According to hybrid DFT (HSE06), Mg₂Nb₃O₂₀Pb₄Sb in Amm2, No. 38 has a computed minimum vertical gap between the valence and conduction bands of 0.98 eV and a computed band gap including spin-orbit coupling of 1.00 eV. At the DFT (r2SCAN) level, Na5InO4 in Pmmn shows a volume of 15.2 A^3/atom. According to DFT (r2SCAN), Cu7CoW8O32 in P1 has a volume of 11.0 A^3/atom. According to RPBE, a (111) slab of LaTl₇ in Fm-3m, No. 225 (slab: large) (remark: relaxed again to a volume 9% larger than its try's) has a H adsorption energy (RPBE) of 0.25 eV, a RPBE adsorption energy of CO of -0.56 eV and a relative adsorption energy Ead(H) − Ead(CO) at the RPBE level of 0.81 eV. At the DFT (r2SCAN) level, InIrNi₆ in Fm-3m, No. 225 shows a ΔEf of -0.01 eV per atom. According to DFT (r2SCAN), ScTa3N6 in C2/m has a ΔEf of -1.35 eV per atom. According to DFT (r2SCAN), Ga₃Pt₂ in P-3m1, No. 164 (no spin) has a density of 12.17 g/cm3, an E_coh of 4.62 eV per atom and a Fermi-level density of states of 0.249 per eV per atom. According to hybrid DFT (HSE06), Ba₃Cu₂O₅ in Immm, No. 71 has a computed bandgap of 2.28 eV. At the DFT (r2SCAN) level, Ba₃PtS₄Se₂Zr in Cc, No. 9 shows a shear modulus μ of 24 GPa and an elastic modulus of 61 GPa. According to hybrid DFT (HSE06), Cd8GeSi3O16 in C222 has a volume of 12.8 A^3/atom. At the r2SCAN+rVV10 level, Cd₂GeN₄Sn in Pmn2₁, No. 31 shows a density of 6.91 g/cm3, a ΔE vs. competing phases of 72 meV per atom and an E_coh of 3.67 eV per atom. At the DFT (r2SCAN) level, BaKMnO₆U in P4/nmm, No. 129 shows a net magnetization of 0.00 μB per atom. According to r2SCAN+rVV10, In₂Se₃Si in P-1, No. 2 has a computed bandgap of 0.69 eV. At the DFT (r2SCAN) level, OZr₂ in Pnnm, No. 58 shows a volume of 15.9 A^3/atom. At the DFT (r2SCAN) level, Ca₃In₂N₃ in I4/mmm, No. 139 (remark: the magnetic order is undecided) shows a largest local moment of 0.45 Bohr magnetons, a saturation magnetization of 0.04 T, a magnitude of the spin polarization at the Fermi level of 59 % and an E(lowest non-FM order) − E(FM) of 0.0 meV per magnetic atom. According to DFT (r2SCAN), VMo7PdAu3 in P42mc has a volume of 15.7 A^3/atom.